At the DFT (PBEsol) level, ordered CdSn₀.₅Ge₀.₅As₂ (space group Ama2) shows a V/N of 26.7 Å³/atom.
At the HISS level, Ta2Ir5RuSi4 (space group I4/mmm) shows a V/N of 13.5 Å³/atom.